We ran LAK ΔSCF on r2SCAN geometries on an O atom (neighbours Zn at 2.04 Å (which has 4 O), In at 2.08 Å (5 O), In at 2.14 Å (5 O), In at 2.16 Å (6 O)) in low-density non-crystalline InGaZnO4 (mass density 5.24 g/cm³) (pristine, quenched model 4) (remark: not checked against measurements; a learned potential made the glass) and found that its O 1s BE shift vs. mean O BE of the defect-free film is -0.34 eV. We ran ωB97M-V/SMD//B3LYP-D4 on the first transition state in the aqueous cleavage of the Ge-H bond of Ge(SiH3)F2-H (a cluster model of SiGe) by water (3 further explicit waters, in pure water, associative path; at this point: Ge-O forms and H transfer) and found that its WBI(Ge–H_leaving) is 0.88, its IAO charge on the central Ge atom is 1.11 e, its IAO charge on the leaving H is -0.13 e and its Wiberg index for the partially formed Ge-O bond is 0.30. We ran ωB97M-V/C-PCM//B3LYP-D4 on the aqueous-phase water attack that breaks the Si-O bond of the Si oxynitride model cluster SiF3-OSi(NH2)3 (extra explicit H2O: 3, medium: pure water, mechanism: associative) (remark: this method missed its lab check) and found that its ΔGRC relative to isolated reactants (T = 25 °C) is 29.3 kJ/mol, its activation free energy from the separated reactants to the first transition state (Si–O bond formation) at 25 °C is 26.1 kJ/mol, its Gibbs free energy of the first intermediate (adduct) relative to the separated reactants at 25 °C is 12.0 kJ/mol, its ΔG(separated reactants → TS2) at 25 °C with 2 H transfers in TS2 is 22.1 kJ/mol, its second-intermediate free energy referenced to the free reactants (adduct, 25 °C) is -20.1 kJ/mol and its relative Gibbs energy of the third transition state (hydrogen transfer, 25 °C, separated reactants = 0) is 35.6 kJ/mol. When the gas-phase DEA reaction RhF(CO)3 + e⁻ → Rh(CO)3⁻ + F is calculated with r2SCAN-D4//ωB97X-D3(BJ) (remark: not checked against measurements), the reaction threshold energy from thermochemistry at 0 K is 1.79 eV.